First-principles data

Q: What does r²SCAN give for the yttrium iridium palladium boride YIr2PdB in P4/mmm, no. 123?
A: The electric field gradient (EFG) V_zz at iridium nuclei is 18.4 ×10²¹ V/m², the electric field gradient asymmetry η at the iridium nucleus is 0.88, the Ir quadrupolar coupling magnitude is 362 MHz and the highest nuclear quadrupole resonance frequency of iridium is 203 MHz.

Task: estimate the r²SCAN result for the Mo-Mn-Pt compound MoMnPt2 in P4/mmm, no. 123.
Answer: electric field gradient (EFG) V_zz at molybdenum nuclei -0.33 ×10²¹ V/m², Mo quadrupolar coupling magnitude 0.174 MHz and highest nuclear quadrupole resonance frequency of molybdenum 0.052 MHz

Task: estimate the r²SCAN result for the Ca-Au-Ga compound CaAu2Ga5 in Immm, no. 71.
Answer: electric field gradient (EFG) V_zz at gold nuclei 10.0 ×10²¹ V/m² and electric field gradient asymmetry η at the gold nucleus 0.66

Q: What does r²SCAN give for Nb2AuZn in P21/m?
A: The electric field gradient (EFG) V_zz at gold nuclei is -16.2 ×10²¹ V/m², the electric field gradient asymmetry η at the gold nucleus is 0.26, the Au quadrupolar coupling magnitude is 214 MHz and the highest nuclear quadrupole resonance frequency of gold is 108 MHz.

Q: What does r²SCAN give for the Sc-Pt-Au compound Sc3Pt2Au in P4/mmm, no. 123?
A: The electric field gradient (EFG) V_zz at platinum nuclei is -2.82 ×10²¹ V/m², the electric field gradient asymmetry η at the platinum nucleus is 0.00, the electric field gradient (EFG) V_zz at gold nuclei is 2.24 ×10²¹ V/m², the electric field gradient asymmetry η at the gold nucleus is 0.00, the Au quadrupolar coupling magnitude is 29.6 MHz and the highest nuclear quadrupole resonance frequency of gold is 14.8 MHz.

Q: What does r²SCAN+rVV10 give for Ag2HgSiSe4 in I-42m, no. 121?
A: The electric field gradient (EFG) V_zz at mercury nuclei is 16.5 ×10²¹ V/m², the electric field gradient asymmetry η at the mercury nucleus is 0.00, the Hg quadrupolar coupling magnitude is 155 MHz and the highest nuclear quadrupole resonance frequency of mercury is 77.4 MHz.

Q: What does r²SCAN+rVV10 give for the Ba-Rh-Ga compound Ba2Rh2Ga in R-3m, no. 166?
A: The electric field gradient (EFG) V_zz at gallium nuclei is 7.82 ×10²¹ V/m², the electric field gradient asymmetry η at the gallium nucleus is 0.00, the Ga quadrupolar coupling magnitude is 32.3 MHz and the highest nuclear quadrupole resonance frequency of gallium is 16.2 MHz.

Q: What does r²SCAN give for MnNiPt6 in P4/mmm?
A: The electric field gradient (EFG) V_zz at manganese nuclei is -0.69 ×10²¹ V/m², the electric field gradient asymmetry η at the manganese nucleus is 0.73, the Mn quadrupolar coupling magnitude is 5.47 MHz, the highest nuclear quadrupole resonance frequency of manganese is 1.52 MHz, the electric field gradient (EFG) V_zz at nickel nuclei is -7.99 ×10²¹ V/m² and the electric field gradient asymmetry η at the nickel nucleus is 0.05.

Q: What does r²SCAN+rVV10 give for Rb2OsI2Br4 in Fmmm, no. 69?
A: The electric field gradient (EFG) V_zz at osmium nuclei is 32.5 ×10²¹ V/m² and the electric field gradient asymmetry η at the osmium nucleus is 0.09.

Q: What does r²SCAN give for the Ir-Ag-Sn compound Ir2AgSn4 in R-3m, no. 166?
A: The electric field gradient (EFG) V_zz at iridium nuclei is -5.39 ×10²¹ V/m², the electric field gradient asymmetry η at the iridium nucleus is 0.00, the Ir quadrupolar coupling magnitude is 106 MHz and the highest nuclear quadrupole resonance frequency of iridium is 53.1 MHz.

Task: estimate the r²SCAN result for the strontium iridium gold germanide Sr2IrAu3Ge4 in P-4m2, no. 115.
Answer: electric field gradient (EFG) V_zz at iridium nuclei -3.98 ×10²¹ V/m² and electric field gradient asymmetry η at the iridium nucleus 0.00

Q: What does r²SCAN give for the neodymium iridium oxide Nd3IrO7 in Pm, no. 6?
A: The electric field gradient (EFG) V_zz at iridium nuclei is 24.3 ×10²¹ V/m², the electric field gradient asymmetry η at the iridium nucleus is 0.92, the Ir quadrupolar coupling magnitude is 480 MHz and the highest nuclear quadrupole resonance frequency of iridium is 271 MHz.